gaseous WOCl, name: chlorooxotungsten by ωB97M-V//ωB97X-D3(BJ) (remark: not checked against measurements; a ground state's spin is unsure) -> EA (adiabatic) 1.97 eV, E(neutral) − E(anion) at the anion's equilibrium geometry 2.11 eV
otherwise clean GaAs(001)-c(4×4)α, reaction AsH3(g) + CH3* → AsH2* + CH4(g) (exchange with a surface group; the molecule's H atom bonds to the surface group's C atom, and the rest of the molecule stays on the surface) at a surface Ga atom, a neighbouring As bears H, the dimer is the middle one of its block, 1.28 nm² cell by r2SCAN+rVV10 -> R(H-C) in the transition-state geometry, new bond 1.38 Å, d(As–H) at the TS (bond cleaved) 1.89 Å, d(Ga–C) at the TS (bond cleaved) 2.19 Å, lower bound on ν‡ (imaginary mode, absolute value) 1131 cm⁻¹
gaseous SiH2Cl, name: chlorosilyl radical by binary-encounter-Bethe (BEB) theory on Hartree-Fock orbitals with an ωB97M-V threshold (remark: not checked against measurements) -> total electron-impact ionization cross section at 10 eV 0.178 Å², total electron-impact ionization cross section at 12 eV 0.444 Å², total electron-impact ionization cross section at 15 eV 1.25 Å², total electron-impact ionization cross section at 20 eV 3.09 Å², total electron-impact ionization cross section at 30 eV 5.48 Å², total electron-impact ionization cross section at 50 eV 7.10 Å²
aqueous cleavage of the Si-O bond of Si(OH)-O at a corner of the cage Si4O6, whose other corners bear H (a cluster model of SiO2) by HF, 3 further explicit waters, etchant at 1 mol/L, associative path by ωB97M-V/SMD//B3LYP-D4 (remark: this method missed its lab check; the change with temperature is unreliable) -> ΔG‡(80 °C, largest rise from reactants or any earlier minimum) 54.0 kJ/mol, log10 of the Eyring rate constant per bond (s⁻¹) at 80 °C and 1 M etchant 4.9
complexation of aqueous Ti(OH)4(H2O)2 by C4H6O4 to form Ti(C4H5O4)(OH)3(H2O) plus 2 H2O, ligand, in any protonation state: succinate by PBE0-D3(BJ)/SMD//B3LYP-D4 with no outer waters (remark: not checked against measurements, and ωB97M-V/SMD's mean absolute error on binding constants is 8.1 log units) -> decadic logarithm of Keq at 25 °C 6.1
gaseous FeOF2, name: difluorooxoiron by ωB97M-V//ωB97X-D3(BJ) (remark: not checked against measurements; the double hybrid and the other functionals disagree) -> EA (adiabatic) 3.83 eV
clean W(110) surface, tetrakis(dimethylamido)hafnium adsorbed on a full inhibitor layer of 1,3-dimethylimidazol-2-ylidene (bound by IMe → C5H7N2* + ½ H2; 3.4 per nm²), less one molecule per cell,, 1.48 nm² cell by optB88-vdW//r2SCAN+rVV10 (remark: not checked against measurements) -> energy change on adsorption of the intact molecule (negative if bound) -1.18 eV
LaF3 (0001) surface, reaction La(CH3COO)* + 2 F* → La vacancy + LaF2(CH3COO)(g) at a top La atom (originally bonded to 9 F), 1.33 nm² cell by HSE06-D3(BJ)//r2SCAN+rVV10 (remark: not checked against measurements) -> energy change on desorption of the etch product 5.75 eV